First-principles data

a free-standing (001) film of 6 cation layers cut from monoclinic (P21/c) HfO2, 2×1 cell, bare, doped with 1 Y for Hf and 1 interstitial H per 53 Å² cell, dopants in the outermost cation layer | LDA on r2SCAN+rVV10 geometries (remark: not checked against measurements) | E_sol (bixbyite Y2O3 and H2O consumed, monoclinic HfO2 released): -1.983 eV per Y | E_vac offset change vs. undoped film (dopant-side face − far face): -0.64 eV
SiH2Cl2 adsorbed on GaN(10-10), with one F on each top Ga and one H on each top N, coverage 1.01 per nm², intact | HSE06-D3//r2SCAN+rVV10 (remark: not checked against measurements; at best metastable, as a reacted form is lower in r2SCAN+rVV10) | binding energy to the surface (negative if bound): -0.58 eV
alpha-Al2O3 (space group R-3c), V on Al's site, neutral, 2 unpaired electrons, averaged over directions | HSE06 (partly with r2SCAN force constants) + T-matrix and Boltzmann transport (remark: the same calculation in r2SCAN missed its lab check; leaves out scattering by the defect's spin or reorientation) | defect concentration n_d that lowers κ_L by 10% at 300 K: 1.4e+20 per cm³
gas-phase protolysis Ni(CH2CHCH2)Cp + HN(CH3)2 → Ni(N(CH3)2)Cp + CH3CHCH2 | PW6B95-D3(BJ)//ωB97X-D3(BJ) (remark: the same calculation in ωB97M-V missed its lab check on activation energies) | 298 K activation enthalpy for the triplet channel measured from the separated-reactant asymptote: 87.9 kJ mol⁻¹
an extra Si atom in amorphous Ti37Al27C36, relaxed from the largest voids, mean over sites | PBEsol on r2SCAN geometries (remark: not checked against measurements; a learned potential made the glass; an estimate, as the glass settled further at some sites) | solution energy referenced to bulk Si: 0.01 eV
gas-phase ion-pair formation e⁻ + LaEt2(OH) → LaEt(OH)⁺ (rearranged) + C2H5⁻ + e⁻ | CCSD(T)//ωB97X-D3(BJ) (remark: not checked against measurements) | thermochemical threshold at 0 K: 7.55 eV
Ru(0001), with a quarter layer of O in hcp hollows (2×2), band of the rock of CH3 bonded to C (mixed with the twist of CH2 bonded to C and Zn; the highest in wavenumber of 4 such; one mode per cell) at the reacting site after the step ZnEt2 → ZnEt* + Et*, 1.0 nm² cell | DFT-PBEsol (remark: not checked against measurements; the product may have lower forms) | IR intensity per cell with the field normal to the surface: 0.0 km/mol
α-cristobalite SiO2(101) surface with 4.9 single silanols/nm², etch step (*CH2)(*O)2SiF + HF(g) + NH3(g) → (*CH2)(*O)SiF2 + *OH + NH3(g) (HF breaking the Si-O back bond, with NH3 as the proton's relay; CH2 in place of one of the site's O neighbours), 1.63 nm² cell | r2SCAN+rVV10 (remark: this method missed its lab check on barriers; a higher saddle may lie on the way; a proton is already shared or passed in the adsorbed state) | forward barrier from the adsorbed state: 1.37 eV
Si2Ti (space group Cmcm, No. 63), cleavage fracture on (001) planes, C49 structure, axes a < c < b, cut between atomic planes 1.78 Å apart, with Ti and Si outermost on both sides | DFT-r2SCAN (remark: not checked against measurements) | Griffith work of fracture after relaxation in a 1×1 in-plane cell (both fracture surfaces together): 3.28 J m-2 | unrelaxed cleavage energy (total for both faces): 3.57 J m-2 | theoretical cohesive strength for rigid-block separation: 35.4 GPa | opening δ at σ_max: 0.55 Å | rigid separation energy per cut bond: 0.59 eV
aqueous cleavage of the Si-O bond of Si(CH3)2-O in the ring Si(CH3)2O(SiH2O) (a cluster model of a low-k organosilicate) by acid hydrolysis with H3O⁺, 3 further explicit waters, etchant at 1 mol/L, associative path | r2SCAN-D4/SMD//B3LYP-D4 (remark: this method missed its lab check; the change with temperature is unreliable; probably too high, as the hydronium must stay beside the bond) | log10 of the Eyring rate constant per bond (s⁻¹) at 80 °C and 1 M etchant: 4.3 | log10 of the Eyring rate constant per bond (s⁻¹) at 160 °C and 1 M etchant: 4.3
diamond(111) fully terminated by H, one H per top-layer C atom, ordered monolayer of the alkene C8H8 (C-H* + R-CH=CH2 → C-CH2CH2R*, R = phenyl) | r2SCAN+rVV10 on rev-vdW-DF2 geometries (remark: not checked against measurements; a small difference, which magnifies errors) | reaction energy per additional molecule as coverage goes from 3.65 to 4.56 nm⁻² (negative if favourable): -1.4 eV | reaction energy per additional molecule as coverage goes from 4.56 to 5.21 nm⁻² (negative if favourable): 2.5 eV
antipolar Pbca-HfO2 with 6.25% of the host cations replaced by strontium and 3.12% of the oxygen sites left vacant to compensate, clamped to the polar phase's (111) plane at 0% biaxial strain, in its own lowest orientation, one quasi-random Hf30Sr2O62 cell | r2SCAN+rVV10 | average QTAIM atomic charge of Sr: 1.60 e | average QTAIM atomic charge of Hf: 2.72 e | average QTAIM atomic charge of O: -1.37 e
Si vacancy with added 4 H near the interface of Si4O5N2 on Si(001), 1.0 Å into the Si from interface 1 | DFT-HSE06 (remark: one site in one model; a metastable level; the defect moves or rebonds away from this site; this method missed its lab check) | (+2/+1) charge transition level above the Si VBM: 0.45 eV
adsorbed Pd 4-mer on O-modified W(110) (2×1 adlayer, θ = 1/2, threefold-coordinated sites), lowest form found, unreacted with the surface | r2SCAN+rVV10 (remark: this method missed its lab check; a larger cell may hold a lower, longer shape; rests on an intact structure that is metastable against reacting with the surface) | energy gain per atom on clustering of isolated adatoms (positive if clustering is favourable): -0.27 eV | ΔE for detaching one adatom to infinite separation on the surface: -1.49 eV | cohesive energy per atom of the adsorbed cluster, including its bonding to the surface, vs. free atoms (positive = bound): 3.95 eV | energy to split into supported clusters of 2 and 2 atoms: -1.36 eV
Ni2Si (space group Pnma, No. 62), substitutional potassium impurity at the nickel site (KNi), the lowest of the inequivalent sites, rich limits set by the pure elements or spontaneous vacancies, ignoring other compounds | DFT-r2SCAN (remark: not checked against measurements) | solution energy of K under Ni-rich conditions, relative to bulk K: 6.48 eV | solution energy of K under Si-rich conditions, relative to bulk K: 5.69 eV
monoclinic HfO2 (space group P21/c, No. 14), complex formed by nitrogen in an interstitial position and a substitutional titanium impurity at the hafnium site (N_{i}–Ti_{Hf}), net spin 1 μB at charge +2 and 0 μB at charge +1 | DD-r2SCAN | (+2/+1) level relative to the valence band maximum: 2.40 eV | (+2/+1) level's depth below the conduction band minimum: 4.18 eV